Calculated properties

* aqueous [NiF(H₂O)₅]⁺ ion, octahedral, S = 1: ωB97M-V/SMD//B3LYP-D4 with no outer waters Wiberg bond order from Ni to F 0.22, lowest Wiberg bond order from Ni to water 0.15, highest Wiberg bond order from Ni to water 0.16